Simulation summary

We ran LC-ωPBE on NaRhS2 in P-3m1 and found that its calculated smallest valence-to-conduction band gap at the same k-point is 7.246 eV.

When alpha-TeVO4 in P21/c (+1.5% biaxial strain in the (100) plane) is calculated with DFT-PBEsol, the highest spin moment of any atom is 0.991 μ_B, the strain energy per atom is 2.945 meV per atom and the average in-plane stress (σ_xx + σ_yy)/2 (tensile > 0) is 2.753 GPa.